First-principles data

GGA-PBEsol predicts that a (0 0 1)-oriented HfNb$_{2}$Ge surface (space group Cmcm) (4.1 Å film) has a surface formation energy of 2.35 J/m2.
GGA-PBEsol gives the (110) surface of PtSe (space group P42/m) (11.9 Å film) a surface formation energy of 1.23 J/m2.
HSE predicts that a (1 0 1)-oriented Cs$_{2}$RuO$_{2}$Cl$_{4}$ surface (space group I4/mmm) (11.6 Å film) has a surface formation energy of 0.06 J/m2.
r2SCAN+D3(BJ)-ATM+SOC predicts that the (010) surface of CdZn4Se2Te3 (space group Cm) (4.2 Å film) (remark: doubtful: it includes the strain energy of another functional's geometry) has a surface formation energy of 0.36 J/m2.
HISS gives a (11$\bar{2}$0)-oriented Sc$_{3}$Sb$_{2}$S surface (space group P$\bar{3}$m1) (7.8 Å film) (remark: doubtful: it includes the strain energy of another functional's geometry) a surface formation energy of 0.99 J/m2.
HSE gives a (1 0 0)-oriented Cd$_{2}$HgTe$_{3}$ surface (space group Pmn2$_{1}$) (9.2 Å film) a surface formation energy of 0.19 J/m2.
MACE-MPA-0 (machine-learned potential) predicts that a (0 1 0)-oriented Na$_{2}$Cu$_{2}$CrTe$_{4}$ surface (space group C2/m) (7.9 Å film) has a surface formation energy of 0.35 J/m2.
vdW-DF-cx predicts that a (11$\bar{2}$0)-oriented CoAuIn surface (space group P3m1) (8.9 Å film) (remark: doubtful: it includes the strain energy of another functional's geometry) has a surface formation energy of 1.12 J/m2.
HSE predicts that the (010) surface of Ti6C5O (space group C2/m) (9.1 Å film) (remark: doubtful: it includes the strain energy of another functional's geometry) has a surface formation energy of 4.45 J/m2.
DFT-LDA predicts that a (0 0 1)-oriented α-cesium perrhenate surface (11.0 Å film) has a surface formation energy of 0.23 J/m2.
r²SCAN gives a (1 0 0)-oriented FrK$_{2}$CrO$_{4}$ surface (space group I$\bar{4}$2m) (15.9 Å film) a surface formation energy of 0.37 J/m2.
PET-MAD-S 1.6 (machine-learned potential) gives a (3 1 1)-oriented PtAg$_{3}$ surface (space group Pm$\bar{3}$m) (4.8 Å film) a surface formation energy of 1.27 J/m2.